DFT results

According to RPBE//rev-vdW-DF2, CHCHCCH₂O* + O* → CHCHCCHO* + OH* on Ru(101̄5) has a ΔE‡ from the separately adsorbed reactants of 1.78 eV.
According to rev-vdW-DF2, MoO₂F₂* + SiH₃* → MoO₂F* + SiH₃F* on Mo(110) (remark: this method missed its lab check; only an estimate, as no saddle converged) has a ΔE‡ from the separately adsorbed reactants of 0.54 eV.